Relaxed structures from a DFT study of interstitial As in Ga3AlP4 (P-43m)

They can include metastable forms and reference structures, such as a clean host or a free molecule. Learned potentials proposed many of the starting structures, and made any amorphous part.

A periodic cell (Al6AsGa18P24, charge -1), relaxed in r2SCAN with forces of up to 0.27 eV/Å left:
49
Lattice="-5.4595 -5.4595 5.4595 -5.4595 5.4595 5.4595 -5.4595 0 -10.9189" pbc="T T T"
P -6.881 1.363 -6.85
Ga -8.166 -2.719 -5.485
Al -5.507 0.01 -5.474
Ga -8.222 2.749 -5.481
P -9.583 -4.084 -4.207
P -6.956 -1.235 -4.063
P -9.633 1.418 -4.117
P -4.159 1.368 -4.09
Ga -10.945 -2.801 -2.805
Ga -5.528 2.728 -2.756
Ga -2.836 0.011 -2.691
Ga -8.327 0.077 -2.72
Ga -10.977 2.762 -2.736
Ga -5.66 -2.49 -2.477
P -9.622 -1.45 -1.457
P -9.587 4.252 -1.518
P -12.302 1.317 -1.407
P -6.909 1.428 -1.387
P -6.894 -4.105 -1.338
P -4.189 -1.248 -1.211
Ga -8.225 2.932 -0.11
Ga -8.252 -2.73 0.022
Al -10.869 -0.06 -0.02
Al -5.681 0.054 0.121
P -8.769 0.429 0.976
As -10.274 2.201 0.952
P -12.3 -1.34 1.33
P -1.44 -1.353 1.378
P -4.211 1.35 1.435
P -6.907 4.123 1.418
P -6.778 -1.542 1.465
Ga -13.665 0.086 2.608
Ga -2.816 -0.008 2.747
Ga -5.424 -2.86 2.79
Ga -5.555 2.721 2.765
Ga -8.124 -0.251 2.988
P -6.89 -4.129 4.133
P -4.132 -1.387 4.111
P -4.151 4.089 4.076
P -9.66 -1.464 4.204
P -6.889 1.36 4.168
Ga -8.271 -2.805 5.528
Al -10.997 -0.013 5.491
Al -5.504 -0.015 5.486
Ga -8.275 2.741 5.5
Al -5.512 5.423 5.452
P -6.873 -1.414 6.816
P -9.573 1.296 6.823
Ga -8.209 -0.029 8.169

A periodic cell (Al6AsGa18P24, charge +1), relaxed in r2SCAN:
49
Lattice="-5.4595 -5.4595 5.4595 -5.4595 5.4595 5.4595 -5.4595 0 -10.9189" pbc="T T T"
P -6.7 1.186 -6.958
Ga -8.181 -2.672 -5.467
Al -5.367 -0.067 -5.471
Ga -8.249 1.733 -5.426
As -8.757 3.919 -4.923
P -9.564 -3.969 -4.066
P -6.784 -1.357 -4.095
P -9.754 0.967 -3.896
Ga -10.842 2.806 -2.8
Ga -5.404 -2.673 -2.718
Ga -10.944 -2.612 -2.717
Ga -2.709 0.053 -2.736
Ga -8.129 -0.129 -2.614
P -4.059 -1.293 -1.38
P -6.81 1.4 -1.4
P -12.245 1.484 -1.403
P -9.447 4.116 -1.403
P -6.776 -3.941 -1.28
P -9.568 -1.371 -1.27
Al -10.826 0.19 -0.057
Al -5.454 0.039 -0.024
Ga -8.101 2.787 -0.004
Ga -8.193 -2.687 0.085
P -9.562 -4.082 1.358
P -6.824 -1.29 1.359
P -12.15 -1.013 1.437
P -4.097 1.379 1.354
P -9.481 1.473 1.365
P -6.769 4.159 1.372
Ga -2.723 -0.07 2.612
Ga -10.934 -2.69 2.679
Ga -5.467 -2.68 2.681
Ga -8.17 0.061 2.715
Ga -5.42 2.754 2.727
Ga -13.609 0.232 2.848
P -4.084 -1.354 4.047
P -9.587 -1.296 4.048
P -6.872 -3.972 4.059
P -6.791 1.398 4.089
Al -5.505 -5.272 5.432
Ga -8.281 -2.695 5.421
Al -5.559 -0.123 5.403
Ga -8.166 2.783 5.394
Al -10.896 0.069 5.452
P -6.769 4.114 6.722
P -6.92 -1.382 6.808
P -9.535 1.468 6.76
Ga -8.102 0.186 8.077
P -9.613 -1.026 9.37

A periodic cell (Al6AsGa18P24, charge +3), relaxed in r2SCAN with forces of up to 0.12 eV/Å left:
49
Lattice="-5.4595 -5.4595 5.4595 -5.4595 5.4595 5.4595 -5.4595 0 -10.9189" pbc="T T T"
P -6.801 1.31 -6.858
Ga -8.188 -2.554 -5.461
Ga -8.182 2.565 -5.457
Al -5.444 0.009 -5.441
P -9.584 -4.053 -4.073
P -6.79 -1.34 -4.067
P -9.568 1.306 -4.07
Ga -10.832 2.827 -2.819
Ga -8.157 0 -2.714
Ga -2.736 -0.019 -2.728
Ga -10.998 -2.633 -2.65
Ga -5.355 2.627 -2.634
P -9.5 -1.391 -1.372
P -4.099 -1.358 -1.372
P -12.246 1.409 -1.395
P -6.789 -4.062 -1.336
P -6.831 1.361 -1.347
P -9.554 4.079 -1.322
Ga -8.161 -2.731 0.033
As -13.642 -0.009 0
Al -10.765 0.011 0.001
Al -5.455 -0.012 -0.003
Al -0.147 0.005 -0.01
Ga -8.166 2.716 0.022
P -4.081 1.358 1.343
P -9.529 -4.102 1.356
P -12.243 -1.401 1.392
P -6.815 -1.355 1.365
P -1.417 -1.389 1.365
P -9.523 1.388 1.402
P -6.826 4.103 1.363
Ga -5.553 2.627 2.631
Ga -5.471 -2.723 2.713
Ga -8.178 -0.019 2.725
Ga -2.756 -0.001 2.712
Ga -10.902 2.736 2.738
Ga -13.638 0.017 2.89
P -6.848 -4.07 4.052
P -9.547 -1.356 4.097
P -4.127 -1.339 4.062
P -6.845 1.361 4.099
P -4.127 4.056 4.064
Ga -8.206 -2.745 5.435
Al -5.474 0.01 5.436
Ga -8.214 2.727 5.423
Al -10.918 -0.017 5.458
P -6.82 -1.382 6.78
P -9.585 1.396 6.79
Ga -8.199 0.018 8.03

A periodic cell (Al6AsGa18P24, atomic moments summing to 0.5 μB), relaxed in r2SCAN with forces of up to 0.21 eV/Å left:
49
Lattice="-5.4595 -5.4595 5.4595 -5.4595 5.4595 5.4595 -5.4595 0 -10.9189" pbc="T T T"
P -6.885 1.362 -6.833
Ga -8.21 -2.708 -5.463
Al -5.526 0.013 -5.453
Ga -8.236 2.738 -5.466
P -9.595 -4.096 -4.177
P -9.641 1.417 -4.096
P -4.152 1.359 -4.087
P -6.979 -1.239 -4.046
Ga -10.959 -2.804 -2.786
Ga -5.507 2.724 -2.75
Ga -2.808 0.013 -2.704
Ga -8.338 0.078 -2.705
Ga -10.992 2.759 -2.734
Ga -5.687 -2.489 -2.469
P -9.603 4.216 -1.472
P -9.623 -1.449 -1.435
P -12.357 1.343 -1.414
P -6.874 1.388 -1.376
P -6.903 -4.106 -1.331
P -4.147 -1.283 -1.249
Al -10.982 -0.079 -0.1
Ga -8.16 2.914 -0.144
Ga -8.248 -2.731 0.032
Al -0.056 -0.033 -0.008
Al -5.57 0.027 0.095
As -10.309 2.186 0.943
P -8.848 0.481 0.965
P -6.769 -1.506 1.442
P -12.316 -1.353 1.352
P -1.441 -1.349 1.379
P -4.172 1.365 1.422
P -6.888 4.11 1.409
Ga -13.683 0.069 2.642
Ga -5.424 -2.836 2.779
Ga -2.806 -0.005 2.753
Ga -5.528 2.717 2.759
Ga -8.085 -0.221 2.97
P -6.878 -4.122 4.118
P -4.14 -1.375 4.111
P -4.151 4.085 4.086
P -9.64 -1.438 4.175
P -6.867 1.368 4.162
Ga -8.246 -2.783 5.508
Al -10.983 -0.007 5.482
Al -5.501 -0.013 5.493
Ga -8.256 2.728 5.503
P -6.867 -1.405 6.825
P -9.579 1.305 6.821
Ga -8.235 -0.041 8.163

A periodic cell (Al6AsGa18P24, charge +2, atomic moments summing to 0.6 μB), relaxed in r2SCAN:
49
Lattice="-5.4595 -5.4595 5.4595 -5.4595 5.4595 5.4595 -5.4595 0 -10.9189" pbc="T T T"
P -6.652 1.19 -7.001
Ga -8.182 -2.667 -5.467
Al -5.352 -0.055 -5.459
Ga -8.168 1.766 -5.491
As -8.878 3.943 -4.809
P -9.554 -3.993 -4.083
P -6.784 -1.348 -4.106
P -9.707 1.085 -3.934
Ga -5.401 -2.664 -2.725
Ga -10.908 -2.597 -2.746
Ga -2.712 0.051 -2.743
Ga -10.906 2.832 -2.739
Ga -8.103 -0.088 -2.637
P -4.059 -1.293 -1.38
P -6.803 1.397 -1.378
P -12.263 1.462 -1.386
P -9.452 4.11 -1.389
P -6.761 -3.95 -1.294
P -9.552 -1.347 -1.309
Al -10.848 0.154 -0.056
Al -5.439 0.041 -0.016
Ga -8.121 2.762 0.007
Ga -8.169 -2.67 0.059
P -9.543 -4.063 1.345
P -6.813 -1.284 1.359
P -12.174 -1.106 1.423
P -9.509 1.446 1.366
P -4.085 1.402 1.353
P -6.786 4.151 1.367
Ga -2.739 -0.058 2.61
Ga -10.911 -2.727 2.715
Ga -5.462 -2.674 2.68
Ga -8.179 0.05 2.71
Ga -5.466 2.728 2.712
Ga -13.6 0.216 2.858
P -6.874 -3.966 4.043
P -9.584 -1.298 4.049
P -4.078 -1.346 4.052
P -6.816 1.395 4.086
Al -5.545 -5.267 5.422
Ga -8.254 -2.675 5.422
Al -5.539 -0.08 5.384
Ga -8.186 2.769 5.401
Al -10.898 0.055 5.457
P -6.791 4.113 6.727
P -6.883 -1.354 6.81
P -9.541 1.444 6.783
Ga -8.114 0.154 8.106
P -9.61 -1.104 9.408

A periodic cell (Al6AsGa18P24, charge +5), relaxed in r2SCAN with forces of up to 0.12 eV/Å left:
49
Lattice="-5.4595 -5.4595 5.4595 -5.4595 5.4595 5.4595 -5.4595 0 -10.9189" pbc="T T T"
Ga -8.146 0.089 -8.025
P -9.499 -1.381 -6.812
P -6.744 1.416 -6.782
Ga -8.088 -2.717 -5.502
Al -10.844 0.017 -5.444
Al -5.405 -0.009 -5.438
Ga -8.084 2.734 -5.368
P -9.439 -4.073 -4.065
P -6.8 -1.352 -4.099
P -12.195 -1.341 -4.057
P -9.486 1.369 -4.106
P -12.191 4.154 -4.133
Ga -2.701 -0.073 -2.895
Ga -10.874 -2.712 -2.699
Ga -8.155 -0.015 -2.725
Ga -13.539 0.067 -2.738
Ga -10.741 2.646 -2.636
P -14.891 -1.37 -1.371
P -9.484 -1.383 -1.373
P -4.077 -1.367 -1.362
P -12.208 1.372 -1.36
P -6.812 1.382 -1.4
P -9.5 4.123 -1.356
Ga -8.155 -2.759 -0.026
As -16.166 0.017 0.008
Al -10.836 -0.019 -0.008
Al -5.603 0.005 0.005
Al -2.788 0.015 -0.012
Ga -8.16 2.712 -0.026
P -6.751 4.072 1.302
P -9.506 -4.079 1.369
P -12.182 -1.36 1.377
P -6.834 -1.404 1.378
P -9.489 1.368 1.352
P -4.073 1.38 1.382
Ga -5.322 -2.632 2.627
Ga -10.985 2.628 2.61
Ga -10.865 -2.749 2.739
Ga -8.17 -0.005 2.706
Ga -13.541 -0.071 2.751
Ga -5.528 2.81 2.795
P -6.727 -4.128 4.131
P -9.502 -1.369 4.069
P -6.752 1.309 4.06
P -12.239 1.359 4.094
Al -10.85 0.005 5.425
Ga -8.146 2.593 5.38
Ga -8.149 -2.559 5.522
P -9.492 1.352 6.832

A periodic cell (Al6AsGa18P24, charge +4, atomic moments summing to 0.5 μB), relaxed in r2SCAN:
49
Lattice="-5.4595 -5.4595 5.4595 -5.4595 5.4595 5.4595 -5.4595 0 -10.9189" pbc="T T T"
Ga -8.153 0.047 -8.034
P -9.506 -1.386 -6.791
P -6.731 1.389 -6.813
Ga -8.069 -2.71 -5.489
Al -5.397 -0.008 -5.459
Al -10.851 0.014 -5.444
Ga -8.067 2.708 -5.399
P -12.196 -1.349 -4.069
P -6.768 -1.347 -4.097
P -9.476 1.364 -4.113
P -12.254 4.106 -4.106
P -9.387 -4.045 -4.042
Ga -2.715 -0.026 -2.891
Ga -10.854 -2.717 -2.717
Ga -13.535 0.048 -2.739
Ga -8.142 -0.011 -2.734
Ga -10.748 2.673 -2.677
P -14.85 -1.411 -1.396
P -9.488 -1.363 -1.378
P -4.078 -1.367 -1.364
P -12.202 1.384 -1.376
P -6.804 1.383 -1.395
P -9.487 4.116 -1.364
Ga -8.157 -2.735 -0.025
As -16.146 0.012 0.011
Al -10.846 -0.006 -0.012
Al -5.59 -0.001 0.009
Al -2.764 0 -0.005
Ga -8.158 2.714 -0.021
P -9.526 -4.063 1.344
P -6.768 4.077 1.324
P -12.197 -1.357 1.365
P -6.823 -1.407 1.394
P -9.488 1.364 1.354
P -4.072 1.377 1.376
Ga -10.96 2.638 2.635
Ga -10.871 -2.734 2.73
Ga -5.338 -2.67 2.676
Ga -8.164 -0.002 2.716
Ga -13.536 -0.048 2.754
Ga -5.508 2.811 2.8
P -6.805 -4.098 4.107
P -9.526 -1.346 4.071
P -6.76 1.323 4.073
P -12.234 1.372 4.108
Al -10.874 0.004 5.442
Ga -8.167 2.583 5.421
Ga -8.163 -2.56 5.494
P -9.518 1.327 6.849

A periodic cell (Al6AsGa18P24, charge +3), relaxed in r2SCAN with forces of up to 0.19 eV/Å left:
49
Lattice="-5.4595 -5.4595 5.4595 -5.4595 5.4595 5.4595 -5.4595 0 -10.9189" pbc="T T T"
P -6.841 1.339 -6.831
Al -5.423 0.034 -5.469
Ga -8.178 2.704 -5.443
Ga -8.011 -2.612 -5.242
P -9.538 -4.122 -4.1
P -9.574 1.346 -4.113
P -6.726 -1.251 -3.981
Ga -2.747 -0.056 -2.786
Ga -10.924 -2.768 -2.722
Ga -8.217 0.042 -2.699
Ga -10.906 2.729 -2.746
Ga -5.464 2.719 -2.735
P -6.834 -4.097 -1.372
P -9.592 -1.361 -1.402
P -12.304 1.347 -1.378
P -6.841 1.397 -1.378
P -9.573 4.091 -1.373
P -4.082 -1.366 -1.343
Ga -8.24 -2.747 -0.058
Al -5.462 0.042 -0.056
Al -10.937 -0.049 0.03
Ga -8.214 2.718 -0.017
P -6.966 -1.239 1.227
P -9.604 1.386 1.34
P -9.537 -4.079 1.37
P -12.285 -1.404 1.361
P -4.104 1.342 1.364
P -6.853 4.05 1.351
Ga -5.713 -2.579 2.531
Ga -13.61 -0.061 2.732
Ga -8.264 0.041 2.724
Ga -2.713 0 2.695
Ga -5.493 2.708 2.694
Ga -10.898 2.718 2.769
As -4.051 -3.951 3.99
P -6.836 -4.113 4.061
P -9.574 -1.358 4.089
P -4.096 -1.4 4.069
P -6.839 1.345 4.078
P -4.097 4.062 4.078
Ga -8.242 -2.752 5.426
Al -5.481 0.002 5.447
Ga -8.177 2.723 5.445
Al -10.983 -0.049 5.46
Al -5.529 5.362 5.517
P -6.752 -1.489 6.719
P -9.563 1.345 6.83
P -6.858 4.043 6.848
Ga -8.065 -0.22 8.057

A periodic cell (Al6AsGa18P24, charge +3), relaxed in r2SCAN with forces of up to 0.12 eV/Å left:
49
Lattice="-5.4595 -5.4595 5.4595 -5.4595 5.4595 5.4595 -5.4595 0 -10.9189" pbc="T T T"
Ga -8.162 0.013 -8.039
P -9.514 -1.397 -6.777
P -6.712 1.359 -6.841
Ga -8.056 -2.716 -5.479
Al -5.392 -0.021 -5.487
Al -10.854 0.007 -5.442
Ga -8.034 2.678 -5.422
P -12.198 -1.365 -4.086
P -6.75 -1.344 -4.099
P -9.462 1.359 -4.122
P -9.335 -4.06 -4.032
Ga -2.757 0.019 -2.898
Ga -10.831 -2.745 -2.753
Ga -13.52 0.017 -2.73
Ga -8.134 -0.01 -2.737
Ga -10.745 2.695 -2.711
P -14.805 -1.45 -1.389
P -9.496 -1.359 -1.393
P -12.186 1.392 -1.391
P -6.791 1.382 -1.392
P -9.465 4.103 -1.371
P -4.071 -1.371 -1.348
Ga -8.161 -2.716 -0.028
As -16.12 0.018 -0.009
Al -10.844 0.001 -0.019
Al -5.57 -0.006 0.016
Al -2.718 0.013 -0.004
Ga -8.144 2.713 -0.011
P -9.56 -4.05 1.304
P -12.197 -1.357 1.355
P -6.817 -1.404 1.404
P -9.489 1.368 1.355
P -4.077 1.374 1.378
P -6.785 4.088 1.357
Ga -10.87 -2.721 2.723
Ga -5.366 -2.706 2.719
Ga -8.159 0.008 2.722
Ga -10.939 2.656 2.654
Ga -13.514 -0.035 2.765
Ga -5.486 2.819 2.822
P -6.945 -4.026 4.054
P -9.569 -1.297 4.07
P -6.764 1.331 4.091
P -12.226 1.39 4.122
Ga -8.213 -2.535 5.465
Al -10.904 0.018 5.473
Ga -8.184 2.568 5.465
P -6.831 4.075 6.83
P -9.533 1.298 6.884

A periodic cell (Al6AsGa18P24, charge +2, atomic moments summing to 0.5 μB), relaxed in r2SCAN with forces of up to 0.23 eV/Å left:
49
Lattice="-5.4595 -5.4595 5.4595 -5.4595 5.4595 5.4595 -5.4595 0 -10.9189" pbc="T T T"
Ga -8.146 -0.131 -8.184
P -9.538 -1.453 -6.823
P -6.809 1.275 -6.845
P -9.496 4.012 -6.781
Ga -8.184 -2.831 -5.484
Al -5.483 -0.099 -5.49
Ga -8.153 2.609 -5.453
Al -10.895 -0.113 -5.442
Al -10.899 5.358 -5.446
P -9.556 -4.163 -4.117
P -12.264 -1.45 -4.078
P -6.829 -1.458 -4.118
P -9.533 1.27 -4.111
P -4.122 1.313 -4.079
P -12.243 3.992 -4.091
Ga -8.173 -0.082 -2.772
Ga -10.903 2.61 -2.751
Ga -10.917 -2.829 -2.74
Ga -13.618 -0.101 -2.718
Ga -5.508 2.737 -2.651
Ga -2.749 -0.058 -2.526
P -9.58 -1.399 -1.417
P -6.795 1.235 -1.392
P -12.275 1.285 -1.376
P -9.549 3.998 -1.388
P -4.102 -1.479 -1.298
Ga -8.234 2.537 -0.07
Ga -8.198 -2.592 -0.01
Al -10.938 -0.075 -0.016
Al -5.444 -0.067 0.028
P -7.848 -5.21 0.274
P -12.263 -1.459 1.345
P -6.784 -1.42 1.401
P -9.554 1.23 1.371
P -4.039 1.253 1.374
As -6.777 3.888 1.41
Ga -13.679 -0.111 2.633
Ga -10.825 2.735 2.641
Ga -5.438 -2.816 2.745
Ga -8.162 -0.075 2.743
Ga -5.272 2.502 2.898
P -12.289 1.314 4.013
P -6.786 -4.151 4.139
P -9.494 -1.461 4.103
P -6.811 1.259 4.127
Ga -8.154 -2.81 5.505
Al -10.749 -0.036 5.453
Ga -8.138 2.638 5.493
P -9.506 1.309 6.866

A periodic cell (Al6AsGa18P24, charge +2, atomic moments summing to 0.6 μB), relaxed in r2SCAN with forces of up to 0.20 eV/Å left:
49
Lattice="-5.4595 -5.4595 5.4595 -5.4595 5.4595 5.4595 -5.4595 0 -10.9189" pbc="T T T"
Al -5.453 0.002 -10.854
P -6.821 -1.352 -9.498
Ga -8.178 -0.021 -8.124
P -9.553 -1.396 -6.813
P -6.839 1.371 -6.804
Al -10.904 -0.042 -5.452
Al -5.505 -0.01 -5.454
Ga -8.191 -2.746 -5.437
Ga -8.174 2.712 -5.432
P -9.551 -4.079 -4.077
P -12.275 -1.383 -4.087
P -6.852 -1.366 -4.081
P -4.125 1.302 -4.076
P -9.572 1.358 -4.094
Ga -10.929 -2.751 -2.713
Ga -13.546 0.013 -2.692
Ga -8.25 -0.044 -2.733
Ga -2.749 -0.011 -2.691
Ga -5.566 2.58 -2.72
Ga -10.913 2.721 -2.721
Ga -5.52 -2.654 -2.645
P -9.598 4.172 -1.426
P -9.565 -1.409 -1.347
P -14.902 -1.257 -1.273
P -4.148 -1.309 -1.302
P -6.926 1.302 -1.333
P -12.222 1.381 -1.308
Ga -8.261 -2.902 -0.096
Ga -8.229 2.86 -0.125
Al -10.905 -0.062 0.022
Al -5.527 0.036 0.086
P -6.734 -1.702 1.248
P -12.265 -1.406 1.395
P -9.612 1.507 1.364
P -6.825 4.123 1.387
P -4.103 1.342 1.469
As -7.389 1.2 2.101
Ga -8.374 -0.901 2.656
Ga -13.647 -0.012 2.673
Ga -5.383 -2.866 2.811
Ga -5.272 2.929 2.792
P -6.827 -4.145 4.139
P -12.272 1.297 4.051
P -6.723 1.616 4.249
P -9.725 -1.605 4.266
Al -10.921 0.04 5.495
Ga -8.155 -2.835 5.56
Ga -8.265 2.841 5.55
P -9.486 1.319 6.848

A periodic cell (Al6AsGa18P24, charge +1), relaxed in r2SCAN with forces of up to 0.22 eV/Å left:
49
Lattice="-5.4595 -5.4595 5.4595 -5.4595 5.4595 5.4595 -5.4595 0 -10.9189" pbc="T T T"
As -6.903 1.114 -6.704
Ga -8.267 -2.702 -5.351
Ga -8.214 2.818 -5.43
Al -5.384 -0.147 -5.307
P -9.426 -4.389 -4.094
P -9.553 1.394 -4.076
P -6.877 -1.383 -3.985
P -4.095 1.329 -4.026
P -11.432 -3.945 -3.342
Ga -11.046 -1.84 -2.751
Ga -8.147 0.103 -2.688
Ga -10.964 2.703 -2.681
Ga -5.427 2.712 -2.669
Ga -5.51 -2.736 -2.63
Ga -2.75 -0.026 -2.647
P -6.865 -4.119 -1.305
P -4.143 -1.371 -1.305
P -12.365 1.396 -1.277
P -6.8 1.394 -1.294
P -9.557 4.002 -1.294
P -9.506 -1.19 -1.239
Ga -8.233 -2.773 0.044
Al -5.487 -0.016 0.058
Al -10.966 0.087 0.109
Ga -8.195 2.684 0.086
P -12.235 -1.4 1.415
P -6.921 -1.345 1.396
P -4.115 1.33 1.425
P -6.865 4.104 1.401
P -9.602 1.399 1.464
Ga -5.501 2.724 2.7
Ga -5.621 -2.724 2.773
Ga -2.916 -0.208 2.767
Ga -8.261 -0.007 2.788
Ga -13.582 -0.153 2.863
P -6.883 1.42 4.056
P -4.141 4.062 4.07
P -6.859 -4.123 4.172
P -9.575 -1.379 4.174
P -4.27 -1.442 4.21
Al -5.502 0.15 5.421
Al -10.959 -0.011 5.516
Ga -8.257 2.689 5.482
Al -5.513 5.341 5.471
Ga -8.185 -2.747 5.563
P -7.09 -0.952 6.729
P -9.704 1.45 6.866
P -6.89 4.001 6.861
Ga -8.395 0.185 8.29

A periodic cell (Al6AsGa18P24, atomic moments summing to 0.5 μB), relaxed in r2SCAN with forces of up to 0.20 eV/Å left:
49
Lattice="-5.4595 -5.4595 5.4595 -5.4595 5.4595 5.4595 -5.4595 0 -10.9189" pbc="T T T"
Al -5.49 -0.032 -10.883
Ga -8.146 -0.004 -8.181
P -6.814 1.384 -6.812
P -9.539 4.088 -6.747
Ga -8.23 -2.775 -5.517
Al -10.848 -0.048 -5.438
Al -5.466 0.015 -5.447
Ga -8.171 2.718 -5.424
P -6.882 -1.419 -4.191
P -9.563 -4.11 -4.094
P -12.258 -1.382 -4.088
P -9.514 1.352 -4.072
P -12.13 4.003 -3.92
Ga -2.665 0.162 -2.905
Ga -8.128 -0.002 -2.754
Ga -10.896 -2.74 -2.727
Ga -13.616 -0.072 -2.667
Ga -10.791 2.675 -2.592
P -4.732 -0.91 -2.089
P -9.53 -1.335 -1.424
P -6.851 1.451 -1.366
P -12.254 1.325 -1.336
P -9.514 4.13 -1.291
As -3.175 -0.969 -0.467
Ga -8.157 -2.654 -0.088
Al -10.885 -0.035 -0.001
Al -5.486 0.116 -0.001
Ga -8.177 2.773 0.028
P -9.54 -3.967 1.255
P -6.768 -1.359 1.309
P -9.494 1.316 1.337
P -12.269 -1.357 1.374
P -4.086 1.419 1.414
P -6.793 4.092 1.391
Ga -11.018 2.566 2.569
Ga -10.897 -2.703 2.725
Ga -5.418 -2.698 2.704
Ga -13.652 -0.013 2.731
Ga -8.137 -0.035 2.718
Ga -5.424 2.768 2.798
P -6.776 -4.054 4.073
P -9.52 -1.361 4.091
P -4.065 -1.37 4.061
P -12.277 1.334 4.097
P -6.728 1.275 4.088
Ga -8.169 -2.728 5.464
Al -10.893 -0.023 5.457
Ga -7.923 2.395 5.727
P -9.546 1.261 6.906

A periodic cell (Al6AsGa18P24, charge -1), relaxed in r2SCAN with forces of up to 0.26 eV/Å left:
49
Lattice="-5.4595 -5.4595 5.4595 -5.4595 5.4595 5.4595 -5.4595 0 -10.9189" pbc="T T T"
P -6.875 1.373 -6.817
Ga -8.359 -2.786 -5.563
Ga -8.265 2.721 -5.468
Al -5.528 -0.004 -5.419
P -7.003 -1.453 -4.235
P -9.675 -4.134 -4.136
P -9.599 1.358 -4.094
P -12.261 4.017 -3.981
Ga -10.979 -2.752 -2.757
Ga -8.191 0.002 -2.766
Ga -2.727 0.085 -2.814
Ga -5.512 2.743 -2.759
Ga -10.922 2.68 -2.646
As -4.955 -0.973 -2.27
P -9.605 -1.354 -1.464
P -12.364 1.318 -1.375
P -6.88 1.42 -1.355
P -9.628 4.097 -1.317
P -3.306 -0.934 -0.596
Ga -8.239 -2.665 -0.105
Al -10.984 -0.069 -0.059
Al -5.427 0.03 -0.022
Al -0.167 -0.026 -0.017
Ga -8.252 2.752 -0.009
P -9.577 -3.989 1.269
P -12.36 -1.374 1.347
P -6.828 -1.358 1.258
P -9.578 1.254 1.264
P -4.155 1.445 1.405
P -6.886 4.077 1.376
Ga -11.165 2.414 2.489
Ga -5.497 -2.672 2.667
Ga -13.781 -0.052 2.698
Ga -8.203 -0.051 2.672
Ga -2.761 0.018 2.704
Ga -5.509 2.762 2.769
P -6.837 -3.996 4.039
P -4.157 -1.339 4.021
P -9.602 -1.349 4.06
P -12.411 1.269 4.071
P -6.844 1.3 4.066
P -4.178 4.107 4.135
Ga -8.25 -2.713 5.437
Al -10.995 -0.043 5.438
Al -5.49 -0.027 5.452
Ga -8.107 2.514 5.613
P -6.881 -1.373 6.809
P -9.644 1.29 6.843
Ga -8.264 -0.053 8.193

A periodic cell (Al6AsGa18P24, charge -1), relaxed in r2SCAN with forces of up to 0.17 eV/Å left:
49
Lattice="-5.4595 -5.4595 5.4595 -5.4595 5.4595 5.4595 -5.4595 0 -10.9189" pbc="T T T"
Ga -7.948 -0.348 -7.818
P -9.565 -1.519 -6.682
P -6.77 1.327 -6.698
P -9.573 4.148 -6.687
Ga -8.183 -2.86 -5.358
Al -10.912 -0.053 -5.418
Al -5.393 -0.049 -5.39
Ga -8.194 2.708 -5.405
P -6.779 -1.456 -4.083
P -9.48 1.246 -4.084
P -9.582 -4.169 -4.005
P -12.288 -1.382 -4.035
P -12.112 3.849 -3.967
Ga -10.929 -2.786 -2.687
Ga -8.124 -0.081 -2.737
Ga -13.664 -0.032 -2.675
Ga -2.758 0.029 -2.701
Ga -10.772 2.538 -2.634
P -4.075 -1.463 -1.418
P -9.526 -1.413 -1.369
P -6.778 1.295 -1.405
P -12.262 1.284 -1.304
P -9.502 4.039 -1.325
Ga -8.126 -2.737 -0.002
Al -10.881 -0.075 0.012
Al -5.353 -0.022 -0.011
Ga -8.086 2.704 -0.007
Al -0.139 0.009 0.128
P -4.67 2.115 0.95
As -3.154 0.372 1.038
P -6.74 -1.358 1.34
P -9.492 1.334 1.276
P -9.523 -4.073 1.376
P -12.274 -1.388 1.391
P -6.862 4.177 1.399
Ga -8.115 0.044 2.632
Ga -5.426 -2.763 2.704
Ga -10.895 -2.735 2.734
Ga -10.839 2.636 2.679
Ga -13.637 -0.047 2.775
Ga -5.531 2.89 2.897
P -9.517 -1.241 3.952
P -6.818 -4.051 4.083
P -12.246 1.34 4.086
P -6.783 1.325 4.11
Ga -8.178 -2.555 5.361
Al -10.884 -0.022 5.459
Ga -8.149 2.69 5.493
P -9.52 1.327 6.836

A periodic cell (Al6AsGa18P24, charge +3), relaxed in r2SCAN with forces of up to 0.21 eV/Å left:
49
Lattice="-5.4595 -5.4595 5.4595 -5.4595 5.4595 5.4595 -5.4595 0 -10.9189" pbc="T T T"
Al -5.601 0.108 -10.757
P -7.21 1.758 -9.148
As -6.918 1.427 -6.787
P -9.698 4.186 -6.674
P -9.685 -1.531 -6.649
Ga -8.14 -2.762 -5.361
Al -5.368 -0.076 -5.409
Al -10.947 -0.036 -5.384
Ga -8.36 2.834 -5.345
P -9.517 -4.101 -4.002
P -12.406 -1.442 -3.954
P -6.815 -1.337 -4.049
P -9.592 1.322 -4.018
P -12.321 4.024 -4.022
Ga -5.467 -2.718 -2.671
Ga -2.783 -0.046 -2.722
Ga -8.117 0.06 -2.677
Ga -5.499 2.724 -2.744
Ga -10.566 -2.595 -2.562
Ga -13.768 0.012 -2.577
Ga -10.929 2.69 -2.649
P -6.845 -4.059 -1.315
P -4.086 -1.387 -1.314
P -12.303 1.344 -1.307
P -6.767 1.398 -1.293
P -9.534 4.049 -1.337
P -9.434 -1.211 -1.194
Al -5.414 -0.017 0.012
Ga -8.182 2.718 0.048
Ga -8.14 -2.705 0.082
Al -10.948 0.046 0.101
P -9.555 -4.074 1.382
P -12.324 -1.356 1.397
P -6.784 -1.313 1.431
P -9.565 1.411 1.415
P -6.833 4.079 1.411
P -4.035 1.445 1.486
Ga -5.507 -2.777 2.738
Ga -8.185 0.058 2.73
Ga -13.628 -0.022 2.829
Ga -2.895 -0.359 2.87
Ga -5.504 2.791 2.867
P -9.691 -1.226 4.005
P -6.893 -4.109 4.082
P -6.833 1.329 4.172
Ga -8.342 -2.614 5.149
Al -10.984 0.035 5.521
Ga -8.218 2.688 5.499
P -9.573 1.339 6.875
